Computed values

With r²SCAN + SOC, we obtain for N1 Re2 (P6₃/mmc, no. 194) (DFT-r2SCAN optimised crystal structure) an areal ballistic conductance for transport normal to the (0001) plane of 0.519 ×10¹⁵ S/m², an areal ballistic conductance for transport normal to the (10-10) plane of 0.685 ×10¹⁵ S/m², an areal ballistic conductance for transport normal to the (11-20) plane of 0.695 ×10¹⁵ S/m² and an areal ballistic conductance for transport normal to the (10-11) plane of 0.701 ×10¹⁵ S/m². Calculations on Au5 K3 Tl1 (Imma, no. 74) (geometry optimized at the r²SCAN level, axis convention a < c < b) with LAK yield an areal ballistic conductance for transport normal to the (111) plane of 0.222 ×10¹⁵ S/m². With HSE06 hybrid DFT, we obtain for PtSn4 (Ccce) (r2SCAN structure, axes c < a < b) an areal ballistic conductance for transport normal to the (111) plane of 0.293 ×10¹⁵ S/m². With r²SCAN + SOC, we obtain for TiSnSb (Fddd) (r2SCAN structure, axes a < b < c) an areal ballistic conductance for transport normal to the (111) plane of 0.361 ×10¹⁵ S/m². Calculations on L12-ordered CuAu₃ with LAK (remark: not checked against measurements) yield an areal ballistic conductance for transport normal to the (001) plane of 0.749 ×10¹⁵ S/m², an areal ballistic conductance for transport normal to the (110) plane of 0.791 ×10¹⁵ S/m², an areal ballistic conductance for transport normal to the (111) plane of 0.771 ×10¹⁵ S/m² and a direction-averaged specific Sharvin conductance of 0.771 ×10¹⁵ S/m². Calculations on Cu3Au-type TiIr₃ (DFT-r2SCAN optimised crystal structure) with GGA-PBEsol yield an areal ballistic conductance for transport normal to the (001) plane of 0.986 ×10¹⁵ S/m², an areal ballistic conductance for transport normal to the (110) plane of 0.953 ×10¹⁵ S/m² and an areal ballistic conductance for transport normal to the (111) plane of 0.969 ×10¹⁵ S/m². Calculations on B2 ScRu with RPBE (remark: not checked against measurements) yield an areal ballistic conductance for transport normal to the (001) plane of 1.04 ×10¹⁵ S/m², an areal ballistic conductance for transport normal to the (110) plane of 1.18 ×10¹⁵ S/m², an areal ballistic conductance for transport normal to the (111) plane of 1.23 ×10¹⁵ S/m² and a direction-averaged specific Sharvin conductance of 1.16 ×10¹⁵ S/m². With HSE06 hybrid DFT, we obtain for CrB-type HfPt (geometry optimized at the r²SCAN level, axis convention a < c < b) (remark: the lattice has imaginary phonons at 295 K in one or more functionals) an areal ballistic conductance for transport normal to the (001) plane of 0.351 ×10¹⁵ S/m², an areal ballistic conductance for transport normal to the (100) plane of 0.494 ×10¹⁵ S/m², an areal ballistic conductance for transport normal to the (010) plane of 0.379 ×10¹⁵ S/m², an areal ballistic conductance for transport normal to the (110) plane of 0.487 ×10¹⁵ S/m², an areal ballistic conductance for transport normal to the (101) plane of 0.479 ×10¹⁵ S/m² and an areal ballistic conductance for transport normal to the (011) plane of 0.364 ×10¹⁵ S/m². Calculations on Re2 Y1 (P6₃/mmc, no. 194) (DFT-r2SCAN optimised crystal structure) with r²SCAN + SOC yield an areal ballistic conductance for transport normal to the (0001) plane of 0.503 ×10¹⁵ S/m², an areal ballistic conductance for transport normal to the (10-10) plane of 0.454 ×10¹⁵ S/m², an areal ballistic conductance for transport normal to the (11-20) plane of 0.467 ×10¹⁵ S/m² and an areal ballistic conductance for transport normal to the (10-11) plane of 0.501 ×10¹⁵ S/m². Calculations on Ge4 Ni4 Sc3 (Immm, no. 71) (r2SCAN-relaxed structure, a < b < c) with GGA-PBEsol yield an areal ballistic conductance for transport normal to the (001) plane of 0.337 ×10¹⁵ S/m², an areal ballistic conductance for transport normal to the (100) plane of 0.416 ×10¹⁵ S/m², an areal ballistic conductance for transport normal to the (010) plane of 0.276 ×10¹⁵ S/m², an areal ballistic conductance for transport normal to the (110) plane of 0.386 ×10¹⁵ S/m², an areal ballistic conductance for transport normal to the (101) plane of 0.410 ×10¹⁵ S/m² and an areal ballistic conductance for transport normal to the (011) plane of 0.297 ×10¹⁵ S/m². Calculations on Nb1 Pt1 Si1 (Pnma, no. 62) (after r2SCAN structural relaxation, unit cell with b < a < c) with r²SCAN + SOC yield an areal ballistic conductance for transport normal to the (001) plane of 0.379 ×10¹⁵ S/m², an areal ballistic conductance for transport normal to the (100) plane of 0.288 ×10¹⁵ S/m², an areal ballistic conductance for transport normal to the (010) plane of 0.349 ×10¹⁵ S/m², an areal ballistic conductance for transport normal to the (110) plane of 0.328 ×10¹⁵ S/m², an areal ballistic conductance for transport normal to the (101) plane of 0.336 ×10¹⁵ S/m² and an areal ballistic conductance for transport normal to the (011) plane of 0.343 ×10¹⁵ S/m². With r²SCAN + SOC, we obtain for BaAu2In2 (Pnma) (r2SCAN structure, axes b < a < c) an areal ballistic conductance for transport normal to the (111) plane of 0.411 ×10¹⁵ S/m². Calculations on Ag1 Li2 Sn1 (F-43m, no. 216) (DFT-r2SCAN optimised crystal structure) with GGA-PBEsol yield an areal ballistic conductance for transport normal to the (001) plane of 0.616 ×10¹⁵ S/m², an areal ballistic conductance for transport normal to the (110) plane of 0.612 ×10¹⁵ S/m² and an areal ballistic conductance for transport normal to the (111) plane of 0.625 ×10¹⁵ S/m². With HSE06 hybrid DFT, we obtain for Ni1 Sb1 Zr1 (Pnma, no. 62) (after r2SCAN structural relaxation, unit cell with b < a < c) an areal ballistic conductance for transport normal to the (001) plane of 0.270 ×10¹⁵ S/m², an areal ballistic conductance for transport normal to the (100) plane of 0.407 ×10¹⁵ S/m², an areal ballistic conductance for transport normal to the (010) plane of 0.320 ×10¹⁵ S/m², an areal ballistic conductance for transport normal to the (110) plane of 0.330 ×10¹⁵ S/m², an areal ballistic conductance for transport normal to the (101) plane of 0.368 ×10¹⁵ S/m² and an areal ballistic conductance for transport normal to the (011) plane of 0.311 ×10¹⁵ S/m². Calculations on Al3 Cu2 (P-3m1, no. 164) with GGA-PBEsol (remark: not checked against measurements) yield an areal ballistic conductance for transport normal to the (0001) plane of 0.575 ×10¹⁵ S/m², an areal ballistic conductance for transport normal to the (10-10) plane of 0.592 ×10¹⁵ S/m², an areal ballistic conductance for transport normal to the (11-20) plane of 0.588 ×10¹⁵ S/m², an areal ballistic conductance for transport normal to the (10-11) plane of 0.587 ×10¹⁵ S/m² and a direction-averaged specific Sharvin conductance of 0.570 ×10¹⁵ S/m². With r2SCAN meta-GGA, we obtain for InBi (indium bismuthide) (P4/nmm, no. 129) (DFT-r2SCAN optimised crystal structure) (remark: without dispersion, so weakly bound layers or chains may lie too far apart) an areal ballistic conductance for transport normal to the (001) plane of 0.173 ×10¹⁵ S/m², an areal ballistic conductance for transport normal to the (100) plane of 0.214 ×10¹⁵ S/m², an areal ballistic conductance for transport normal to the (110) plane of 0.231 ×10¹⁵ S/m², an areal ballistic conductance for transport normal to the (101) plane of 0.207 ×10¹⁵ S/m² and an areal ballistic conductance for transport normal to the (111) plane of 0.227 ×10¹⁵ S/m².